Task: estimate the r2SCAN+rVV10 result for the (110) surface of Th2Mo (space group I4/mcm).
Answer: workfunction 3.18 eV

Q: What does r2SCAN+rVV10 give for the YbAu2(011) surface (space group Imma)?
A: The workfunction is 3.56 eV.

Q: What does r2SCAN+rVV10 give for the La4Pb(121) surface (space group I4/m)?
A: The workfunction is 3.25 eV.

Task: estimate the r2SCAN result for the BaAuBi(100) surface (space group F-43m).
Answer: workfunction 3.25 eV

Q: What does PBE give for the La2Tl(110) surface (space group I4/mmm)?
A: The workfunction is 3.34 eV.

Q: What does r2SCAN give for the (211) surface of Mo3Be (space group Pm-3n)?
A: The workfunction is 4.11 eV.

Task: estimate the r2SCAN result for the NaHf4SiSb2(110) surface (space group I4/mcm).
Answer: workfunction 3.30 eV

Q: What does r2SCAN give for the (101) surface of Nb5SiSb2 (space group I4/mcm)?
A: The workfunction is 4.23 eV.

Task: estimate the r2SCAN result for the LiLu2Ir(100) surface (space group Fm-3m).
Answer: workfunction 2.93 eV

Task: estimate the r2SCAN result for the Hf3P2(011) surface (space group Pnma).
Answer: workfunction 3.64 eV

Q: What does r2SCAN give for the (0001) surface of La2Os2Cl (space group P-6m2)?
A: The workfunction is 2.95 eV.

Task: estimate the r2SCAN+rVV10 result for the (110) surface of Zr3Al (space group Pm-3m).
Answer: workfunction 3.94 eV

Task: estimate the r2SCAN+rVV10 result for the B2 YRh(110) surface.
Answer: workfunction 3.69 eV

Q: What does r2SCAN give for the CsNiAs(100) surface (space group Pnma)?
A: The workfunction is 2.35 eV.

Task: estimate the r2SCAN+rVV10 result for the Th2Al2C3(100) surface (space group Pnnm).
Answer: workfunction 3.46 eV

Q: What does PBE give for the CsRh2Se2(101) surface (space group I4/mmm)?
A: The workfunction is 3.58 eV.